With PET-OMAD-S (machine-learned potential), we obtain for Zn2SSe (No. 160) an energy relative to the P63mc structure of -2.09 meV/atom.
With PBEsol, we obtain for Cs6ZnSnS6 (No. 8) ((100) biaxial strain, ε∥ = +2.4%, ε⊥ = 0) an energy relative to the unstrained cell of 4.078 meV/atom and a mean in-plane stress, positive in tension of 0.773 GPa.